Crystal & Symmetry & System & Functional & Remark & γ_surf [J/m2] \\
\hline
Mo2B3 (molybdenum boride) & Cmcm & (170) slab & r2SCAN & - & 1.75 \\
Ti2ON & P4/mmm & (001) slab & r2SCAN & - & 1.28 \\
Ta-Tc compound TaTc & Pm-3m & (211) slab & r2SCAN & - & 3.42 \\
wurtz-stannite copper zinc silicon sulfide & - & (110) slab & r2SCAN+rVV10 & - & 0.50 \\
BaRh2Si2 (barium rhodium silicide) & P21/c & (011) slab & r2SCAN & - & 1.07 \\
magnesium metaborate & Pbcn & (001) slab & r2SCAN+rVV10 & - & 0.79 \\
α-diniobium carbide & Pnma & (102) slab & r2SCAN & - & 3.14 \\
Sn3Se4 (tin selenide) & R-3m & (0001) slab & r2SCAN+rVV10 & - & 0.17 \\
Ag2SiS3 & Cc & (11-1) slab & r2SCAN & - & 0.36 \\
Gd3GaO6 (gadolinium gallium oxide) & Cmc21 & (221) slab & r2SCAN & may be polar & 1.19 \\
V2SnC MAX phase & - & (10-12) slab & r2SCAN & - & 1.63 \\
Ba-La-Rh compound BaLaRh4 & F-43m & (111) slab & r2SCAN & - & 1.20 \\
ZrFe3 & Pm-3m & (100) surface & r2SCAN & - & 1.74 \\
NaSn3Te4 (sodium tin telluride) & Cmmm & (201) slab & r2SCAN+rVV10 & - & 0.32 \\
Zr4SiC3 & P63/mmc & (20-23) slab & r2SCAN & - & 2.30 \\
LiErS2 (lithium erbium sulfide) & R-3m & (0001) slab & r2SCAN & may be polar & 1.39 \\